Crystal & Space group & Functional & Remark & Theoretical energy gap [eV] \\
\hline
SrMn$_{2}$P$_{2}$ & P$\bar{3}$m1, no. 164 & r2SCAN+rVV10 & - & 0.1 \\
Ruddlesden–Popper Nd$_{2}$Ti$_{2}$O$_{5}$S$_{2}$ & - & HSE06 hybrid DFT & 4f levels left out & 2.0 \\
BaCdO$_{2}$ & Cmcm, no. 63 & G0W0 with spin-orbit coupling & - & 2.7 \\
Li2CaSiO4 & Pmn21 & DD-r2SCANH & - & 8.9 \\